{"formula": "Ba2MgAu6Al", "sg": "R-3m, No. 166", "xc": "PET-OMat-S (machine-learned potential)", "second-order elastic constant C44 [GPa]": 9.24, "Poisson's ratio (Voigt–Reuss–Hill average)": 0.388, "longitudinal acoustic velocity (polycrystalline average) [km s⁻¹]": 2.688, "polycrystalline transverse sound velocity [km s⁻¹]": 1.150, "ΘD (elastic) [K]": 130.9}
{"formula": "KRhTe2", "sg": "P-3m1, No. 164", "case": "(10-10) face, 14.1 Å film", "xc": "HSE03+SOC", "electron affinity χ [eV]": 3.55}